Within r2SCAN on r2SCAN+rVV10 geometries, intact adsorbed EtCOOH on dried amorphous SiO2, with strained, exposed Si and 1.4 free OH per nm² (coverage 0.69 per nm²) (remark: one small patch, and a learned potential made the glass; the surface is metastable, as it has a lower form; at best metastable, as a reacted form is lower) is found to have a vacuum level (VL) shift due to the adsorbate, referenced to the adsorbate-free surface of -0.86 eV.